Calculated properties

- zinc-blende GaAs in F-43m, Be on Ga's site next to Si on Ga's site, charge 0, atom: Si with 4 As at 2.39 to 2.41 Å, part of the defect: r2SCAN ΔSCF (remark: such values missed their lab check; one k-point can split like atoms by about 0.3 eV; the frozen core may make Si's shifts 10 to 20% too large) core-level Si 2p binding-energy shift (relative to Si on Ga's site at charge +1) -0.27 eV, initial-state part of the Si 2p shift (relative to Si on Ga's site at charge +1) -0.27 eV, final-state (screening) part of the Si 2p shift (relative to Si on Ga's site at charge +1) 0.00 eV